Simulation summary

DFT (r2SCAN) predicts that LaAgSi (space group I41md) (-1.2% biaxial strain in the (001) plane) has a density of states within about 0.2 eV of the Fermi level of 0.636 states/eV per atom, an energy relative to the unstrained cell of 2.992 meV/atom and a mean in-plane stress, positive in tension of -1.786 GPa.
GFN1-xTB (tight binding) predicts that rhombohedral Al4NP2As (space group R3m) has an elastic constant C44 of 26.97 GPa, a Poisson's ratio (Hill average) of 0.320, a Vickers hardness (empirical estimate) of 4.489 GPa, a longitudinal speed of sound in a polycrystal of 6.350 km/s, a transverse speed of sound in a polycrystal of 3.268 km/s and an elastic Debye temperature of 406.2 K.